DFT results

molecular O2 interstitial defect in a-InGaZnO4 cooled at a rate of 270 K ps⁻¹, charge -1, as a superoxide ion, with O bonded to In at 2.22 Å, In at 2.33 Å, and O bonded to Zn at 2.09 Å / r2SCAN (remark: a learned potential made the glass) / O–O bond distance 1.320 Å / highest local vibrational mode frequency of the defect (harmonic, frozen host) 1152 1/cm / average Bader effective charge of the O in question -0.39 e